Calculated properties

When BaAl2Ge2 [P-3m1] is calculated with r2SCAN, the net spin moment is 0.00 μB per atom.
We ran r2SCAN on cubic ZrCaO3 [Pm-3m, cubic] and found that its net spin moment is 0.00 μB per atom.
We ran vdW-DF-cx on SnGe4Te4S [R3m] and found that its net spin moment is 0.00 μB per atom.
When Cu4LaSr [Immm, orthorhombic] is calculated with r2SCAN, the net spin moment is 0.00 μB per atom.
When Ti4GeC3 [P6_3/mmc, hexagonal] is calculated with r2SCAN, the net spin moment is 0.00 μB per atom.
When orthorhombic VInO4 is calculated with PBE0, the net spin moment is 0.00 μB per atom.
We ran r²SCAN+rVV10 on Mg2Ca3Ba2 [I4/mmm, tetragonal] (remark: the magnetic order is undecided) and found that its net spin moment is 0.07 μB per atom.
When ZnNi2B [C2/m, monoclinic] is calculated with r²SCAN+rVV10, the net spin moment is 0.00 μB per atom.
We ran r²SCAN+rVV10 on MgAg3Sn [R-3m] and found that its net spin moment is 0.00 μB per atom.
We ran r2SCAN on Ir3LaGe2 [P6/mmm, hexagonal] and found that its net spin moment is 0.00 μB per atom.
When Y(CO3)F [P-62c] is calculated with HSE06, the net spin moment is 0.00 μB per atom.
We ran r2SCAN on Zn2Ag4La [I4/mmm, tetragonal] and found that its net spin moment is 0.00 μB per atom.
When AlTh2C2 [I4/mmm, tetragonal] is calculated with r²SCAN+rVV10, the net spin moment is 0.00 μB per atom.
When AlZnAsSe [R3m, rhombohedral] is calculated with r2SCAN, the net spin moment is 0.00 μB per atom.
When LaOS [Cmce, orthorhombic] is calculated with r²SCAN+rVV10, the net spin moment is 0.00 μB per atom.
We ran r2SCAN on Zn3Li2Ge6O16 [P2_1, monoclinic] and found that its net spin moment is 0.00 μB per atom.
When V3Si2O8 [Cmce, orthorhombic] is calculated with r²SCAN+rVV10, the net spin moment is 0.00 μB per atom.
When Co5Al3 [Cmmm] is calculated with PBEsol, the net spin moment is 0.48 μB per atom.
When Y2CI2 [P-3m1, trigonal] is calculated with r²SCAN+rVV10, the net spin moment is 0.00 μB per atom.
We ran r2SCAN on CuNbSi2 [P4/nmm, tetragonal] and found that its net spin moment is 0.00 μB per atom.
We ran r²SCAN+rVV10 on CuSnPTe [R3m] and found that its net spin moment is 0.00 μB per atom.
When Mg7Ag16SbO32 [I-4, tetragonal] is calculated with r2SCAN, the net spin moment is 0.00 μB per atom.
When Sn2Pt2Ba [C2/m, monoclinic] is calculated with r2SCAN, the net spin moment is 0.00 μB per atom.
When LaIr2B2 [Fddd] is calculated with r2SCAN, the net spin moment is 0.00 μB per atom.
When AlGa10ZnZr4 [Pmm2, orthorhombic] is calculated with r²SCAN+rVV10, the net spin moment is 0.00 μB per atom.
We ran r2SCAN on Mg2Li [P-3m1, trigonal] and found that its net spin moment is 0.00 μB per atom.
When ErSeI [Pmmn, orthorhombic] is calculated with r²SCAN+D4 (remark: 4f moments left out), the net spin moment is 0.00 μB per atom.
We ran r2SCAN on NiHoGe2 [Cmcm, orthorhombic] (remark: 4f moments left out) and found that its net spin moment is 0.00 μB per atom.
When ZrTlF5 [P2_1/c, monoclinic] is calculated with r2SCAN, the net spin moment is 0.00 μB per atom.
We ran r2SCAN on Ni9Li5P7 [P-6, hexagonal] and found that its net spin moment is 0.00 μB per atom.
When Ta4Ti20C12N [P-3m1, trigonal] is calculated with r2SCAN, the net spin moment is 0.00 μB per atom.
When layered perovskite TiSr2O4 is calculated with PBE0, the net spin moment is 0.00 μB per atom.